When COW₂ in #187 (fixed Nb₂CO cell) is calculated with DFT-PBE, the average distance from each atom to its closest neighbor is 2.220 Å and the avg. NN distance at the W site (6 neighbors) is 2.270 Å.

When wurtzite SeZn in #186 is calculated with PBE+D3(BJ), the Voigt–Reuss–Hill shear modulus is 25.14 GPa, the isotropic Young's modulus in the Voigt–Reuss–Hill (VRH) scheme is 66.58 GPa, the elastic constant C11 is 95.72 GPa, the elastic constant C12 is 50.48 GPa and the elastic constant C13 is 39.95 GPa. In the lab, SeZn (F-43m) shows a shear modulus of 29.1 GPa and a Young's modulus of 70 GPa.

When BaHf₂O₆Sr in #123 is calculated with DFT (LDA), the volume per atom is 13.7 Å^3/atom.

When PtTe in #166 (+2% biaxial strain in (0001), no Poisson relaxation) is calculated with r2SCAN+rVV10, the DOS within ~0.2 eV of E_F is 0.456 states/eV per atom and the average Fermi velocity is 8.325 10⁵ m/s.